## K2SeBr6 (potassium hexabromoselenate(IV)) [#225], +2% uniaxial strain along [111]
DFT (r2SCAN) results
energy relative to the unstrained cell: 0.849 meV/atom
uniaxial stress, positive in tension: 0.442 GPa

## PX-phase lead titanium oxide, +2.4% biaxial strain in the (001) plane
SevenNet-l3i5 (machine-learned potential) results
energy relative to the unstrained cell: 3.538 meV/atom
mean in-plane stress, positive in tension: 1.442 GPa

## WMoC2 [#194], +0.75% biaxial strain in the (0001) plane
PET-OMat-S (machine-learned potential) results
energy relative to the unstrained cell: 2.584 meV/atom
mean in-plane stress, positive in tension: 5.165 GPa

## Ta3VO10 [#38], +1.6% biaxial strain in the (001) plane
PET-OMAD-S (machine-learned potential) results
energy relative to the unstrained cell: 4.440 meV/atom
mean in-plane stress, positive in tension: 2.702 GPa

## BaSrW2O8 [#82], +2.25% biaxial strain in the (001) plane
DFT (PBEsol) results
energy relative to the unstrained cell: 4.986 meV/atom
mean in-plane stress, positive in tension: 2.507 GPa

## K4ZnBiAs [#160], +1% biaxial strain in the (10-10) plane
DFT (r2SCAN) results
energy relative to the unstrained cell: 0.825 meV/atom
mean in-plane stress, positive in tension: 0.321 GPa

## cubic dirubidium sulfide, -2% biaxial strain in the (001) plane
DFT (PBEsol) results
energy relative to the unstrained cell: 3.857 meV/atom
mean in-plane stress, positive in tension: -0.840 GPa

## BaSrTi2O6 [Fm-3m], +0.5% biaxial strain in the (001) plane
MACE-MPA-0 (machine-learned potential) results
energy relative to the unstrained cell: 0.639 meV/atom
mean in-plane stress, positive in tension: 1.595 GPa

## zinc-blende GaSb [F-43m], -1% biaxial strain in the (001) plane
DFT-LDA results
energy relative to the unstrained cell: 1.560 meV/atom
mean in-plane stress, positive in tension: -0.916 GPa

## cubic aluminium nitride [#216], +2% biaxial strain in the (111) plane
MACE-MPA-0+D3(BJ) (machine-learned potential) results
energy relative to the unstrained cell: 12.44 meV/atom
mean in-plane stress, positive in tension: 9.190 GPa

## V2WMoS8 [#25], -0.75% biaxial strain in the (010) plane
DFT-LDA results
energy relative to the unstrained cell: 1.584 meV/atom
mean in-plane stress, positive in tension: -2.061 GPa

## Li2O (dilithium oxide) [#225], -2% biaxial strain in the (111) plane
LAK results
remark: doubtful: the cell isn't fully relaxed
energy relative to the unstrained cell: 4.066 meV/atom
mean in-plane stress, positive in tension: -5.297 GPa

## Hf5Zr3N8 [#8], -3% uniaxial strain along [010], other dimensions held
DFT (PBEsol) results
remark: doubtful
energy relative to the unstrained cell: 17.24 meV/atom

## Ga5P2As2Sb [#119], +1.2% biaxial strain in the (001) plane
PET-OMAD-S (machine-learned potential) results
energy relative to the unstrained cell: 2.090 meV/atom
mean in-plane stress, positive in tension: 1.200 GPa

## As2Se3 [C2/m], +1% biaxial strain in the (100) plane
PBE+D3(BJ) results
energy relative to the unstrained cell: 1.446 meV/atom
mean in-plane stress, positive in tension: 0.990 GPa

## LiAgS2 [Pnnm], +1.5% uniaxial strain along [001], other dimensions held
DFT (PBEsol) results
energy relative to the unstrained cell: 1.022 meV/atom
uniaxial stress, positive in tension: 1.433 GPa

## skutterudite-type NiSb3, -0.5% biaxial strain in the (110) plane
MACE-MPA-0 (machine-learned potential) results
energy relative to the unstrained cell: 0.522 meV/atom
mean in-plane stress, positive in tension: -0.682 GPa

## wurtzite cadmium(II) selenide [#186], +1% uniaxial strain along [0001], other dimensions held
Stillinger-Weber (force field) results
energy relative to the unstrained cell: 0.864 meV/atom
uniaxial stress, positive in tension: 0.997 GPa

## Sc3InN4 [#12], -1.5% biaxial strain in the (001) plane, other dimensions held
PET-OMAD-S+D3(BJ) (machine-learned potential) results
energy relative to the unstrained cell: 8.264 meV/atom
mean in-plane stress, positive in tension: -8.149 GPa

## Hg2SSe [#115], +1% uniaxial strain along [001]
DFT (PBEsol) results
energy relative to the unstrained cell: 0.190 meV/atom
uniaxial stress, positive in tension: 0.236 GPa

## HfZrVN3 [#156], +2.25% shear strain between [11-20] and [0001]
PET-MAD-S 1.6 (machine-learned potential) results
energy relative to the unstrained cell: 3.018 meV/atom
shear stress: 3.999 GPa

## GeSi2O6 [#21], +3% uniaxial strain along [001], other dimensions held
DFT (PBEsol) results
energy relative to the unstrained cell: 6.583 meV/atom
uniaxial stress, positive in tension: 4.940 GPa

## ScIn3O6 [#164], +1.6% uniaxial strain along [11-20], other dimensions held
DFT (PBE) results
energy relative to the unstrained cell: 2.147 meV/atom
uniaxial stress, positive in tension: 3.473 GPa

## Zr5Sn3Se [#193], +1.6% biaxial strain in the (0001) plane, other dimensions held
PET-OMAD-S (machine-learned potential) results
energy relative to the unstrained cell: 9.114 meV/atom
mean in-plane stress, positive in tension: 4.191 GPa

## bcc caesium, -3% biaxial strain in the (111) plane
SevenNet-l3i5 (machine-learned potential) results
remark: doubtful: the result may have an error that comes from the set-up or the analysis
energy relative to the unstrained cell: 0.000 meV/atom
mean in-plane stress, positive in tension: 0.000 GPa

## Ba2GaTaO6 [#123], +2.4% biaxial strain in the (100) plane
DFT (PBE) results
energy relative to the unstrained cell: 12.35 meV/atom
mean in-plane stress, positive in tension: 5.710 GPa

## cubic perovskite caesium calcium chloride, +3% biaxial strain in the (110) plane
DFT (PBEsol) results
energy relative to the unstrained cell: 7.564 meV/atom
mean in-plane stress, positive in tension: 1.305 GPa

## NaMgSb [P4/nmm], -3.6% biaxial strain in the (001) plane, other dimensions held
DFT (PBE) results
energy relative to the unstrained cell: 17.97 meV/atom
mean in-plane stress, positive in tension: -2.970 GPa

## Ba2YNbO6 [Fm-3m], +1.5% biaxial strain in the (110) plane
DFT (PBE) results
energy relative to the unstrained cell: 4.924 meV/atom
mean in-plane stress, positive in tension: 3.535 GPa

## MoTe2 (molybdenum(IV) telluride), free-standing 2D crystal, +4.5% uniaxial strain in its plane, at right angles to a shortest lattice vector, other dimensions held
DFT (r2SCAN) results
energy relative to the unstrained cell: 18.44 meV/atom
uniaxial stress, positive in tension: 3.421 N/m

## Ba5P4 [#62], +1.6% uniaxial strain along [001], other dimensions held
CHGNet 0.3.0+D3(BJ) (machine-learned potential) results
remark: doubtful
energy relative to the unstrained cell: 0.898 meV/atom
uniaxial stress, positive in tension: 0.547 GPa

## Ba2ZrTiO6 [P4/mmm], +0.75% biaxial strain in the (001) plane
PET-OMat-S (machine-learned potential) results
energy relative to the unstrained cell: 1.489 meV/atom
mean in-plane stress, positive in tension: 2.244 GPa